Q: What does PBEsol give for a (112̄0) slab of CuTiO₂ (R3̄m) (8.7 Å film)?
A: The surface energy is 1.19 J/m².

Task: estimate the PBEsol result for a (100) slab of ordered Ga₀.₅Al₀.₅ (C2/m) (18.9 Å film).
Answer: surface energy 0.73 J/m²